Computed values

Hf<sub>4</sub>AuAgAl<sub>6</sub> (space group C2/m), +1% biaxial strain in the (001) plane by MACE-MPA-0 (machine-learned potential) → strain energy 2.982 meV/atom, mean in-plane stress σ<sub>∥</sub> (positive = tensile) 2.667 GPa
InGaS<sub>3</sub> (space group R32), +1.6% biaxial strain in the (0001) plane, other dimensions held by DFT-PBEsol → strain energy 6.521 meV/atom, mean in-plane stress σ<sub>∥</sub> (positive = tensile) 3.256 GPa
RuNiGeSi (space group P2<sub>1</sub>), +1% uniaxial strain along [010], other dimensions held by DFT-PBE → strain energy 1.006 meV/atom, σ (uniaxial, tension positive) 2.510 GPa
SnPb<sub>2</sub>S<sub>3</sub> (space group Immm), +3% biaxial strain in the (001) plane by PET-MAD-S 1.6 (machine-learned potential) → strain energy 13.25 meV/atom, mean in-plane stress σ<sub>∥</sub> (positive = tensile) 2.628 GPa
ZnSnO<sub>3</sub> (space group C2/m), +1.2% uniaxial strain along [010] by DFT (r2SCAN) → strain energy 1.273 meV/atom, σ (uniaxial, tension positive) 2.783 GPa
ordered Cd<sub>0.8</sub>Hg<sub>0.2</sub>S (space group I-4m2), +1.5% shear strain between [100] and [001] by Stillinger-Weber (force field) → strain energy 0.742 meV/atom, shearing stress (τ) 0.638 GPa
La<sub>3</sub>ScO<sub>6</sub> (space group R3), -0.8% biaxial strain in the (0001) plane by PET-OMAD-S+D3(BJ) (machine-learned potential) → strain energy 1.549 meV/atom, mean in-plane stress σ<sub>∥</sub> (positive = tensile) -1.592 GPa
ordered Sn<sub>0.25</sub>Si<sub>0.75</sub>O<sub>2</sub> (space group C2/m), -1% biaxial strain in the (010) plane by rigid-ion Morse (force field) → strain energy 2.759 meV/atom, mean in-plane stress σ<sub>∥</sub> (positive = tensile) -4.888 GPa